Simulation summary

DFT-LDA predicts that TiSiC2 in No. 115 has an elastic Debye temperature θD of 597.0 K.

DFT (PBEsol) gives NbRuPtAl in P4mm an elastic Debye temperature θD of 375.9 K.

DFT (PBEsol) predicts that Ca2Pd2Cd in No. 71 has an elastic Debye temperature θD of 248.5 K.

DFT (PBEsol) gives TiWRuCu in No. 99 an elastic Debye temperature θD of 395.2 K.

In the lab, Mg (P63/mmc) shows a Debye temperature of 396 K (hcp, 0 K, calorimetric). DFT (PBEsol) predicts that hcp Mg in No. 194 has an elastic Debye temperature θD of 393.6 K.

DFT (PBEsol) predicts that RhNiAl2 in No. 123 has an elastic Debye temperature θD of 496.6 K.

DFT (PBEsol) gives HfSnS4 in No. 82 an elastic Debye temperature θD of 137.9 K.

DFT (PBEsol) predicts that nickeline (NiAs) in No. 194 (at 4 GPa) has an elastic Debye temperature θD of 369.3 K.

DFT (PBEsol) predicts that NbRuPtIr in No. 99 has an elastic Debye temperature θD of 366.9 K.

DFT (PBEsol) gives AlBP2 in No. 156 an elastic Debye temperature θD of 688.5 K.

DFT (PBEsol) gives GePbC2 in P-4m2 an elastic Debye temperature θD of 443.0 K.

DFT (PBEsol) predicts that TiAlRu2 in No. 123 has an elastic Debye temperature θD of 491.3 K.

DFT (PBEsol) predicts that C11b Hf2Cu has an elastic Debye temperature θD of 275.1 K.

DFT (PBEsol) gives In3P2As in No. 119 an elastic Debye temperature θD of 273.4 K.

DFT (PBEsol) predicts that Mo2AsP in P-6m2 has an elastic Debye temperature θD of 530.8 K.

DFT (PBEsol) gives ZrTiC2 in P4/nmm (2 + 2 superlattice) an elastic Debye temperature θD of 790.1 K.